First-principles data

the reaction Ru(tmm)(CO)3(g) + CH3OH(g) → Ru(s) + CH3C(CH2)CH3(g) + HCHO(g) + 3 CO(g), tmm: trimethylenemethane by RPBE//rev-vdW-DF2 (remark: this method missed its lab check, putting depositions too far uphill) → electronic energy of reaction 2.11 eV, reaction free energy at 200 °C with each gas at 1 bar -0.31 eV, reaction free energy at 300 °C with each gas at 1 bar -0.76 eV, reaction free energy at 400 °C with each gas at 1 bar -1.20 eV
methylated a-SiO2 representing SiOCH, with surface densities of 2.8 nm⁻² for Si-CH3 and 1.4 nm⁻² for OH, reaction OH* + AcOH → OAc* + H2O (AcOH = acetic acid), 1.45 nm² cell, gas at 10 Pa by transition-state theory on rev-vdW-DF2//r2SCAN+rVV10 (remark: this method missed its lab check on sticking probabilities; a lower, reacted state exists; one patch of a glass that a learned potential made; the slab may have a lower form) → log10(net TOF / s⁻¹) at 150 °C, without competing reactions -1.7, log10(net TOF / s⁻¹) at 250 °C, without competing reactions -1.6, log10(net TOF / s⁻¹) at 350 °C, without competing reactions -1.5, log10(net TOF / s⁻¹) at 450 °C, without competing reactions -1.5
TiO2(110) (rutile, initially clean) + 3.5 HF(ads) per nm², removal of one surface atom as H2O(g), 1.15 nm² cell by rev-vdW-DF2//r2SCAN+rVV10 (remark: not checked against measurements; a rebuilt layer, which a real surface needn't reach; an upper bound; sensitive to the slab's thickness) → removal energy of the most easily removed site found, with surface species providing any ligands 1.07 eV
CH2CHCCH* dissociation to CHCHCCH* + H* at the (211) surface of rhodium by r2SCAN+rVV10//rev-vdW-DF2 (remark: not checked against measurements; the slab's lower magnetic state isn't used) → reaction energy E_rxn, non-interacting separate adsorbates -0.13 eV